First-principles data

[DFT (PBEsol)] CCsNS in Pnma, +2.4% shear strain between [010] and [001]: electron band mass = 0.88 mₑ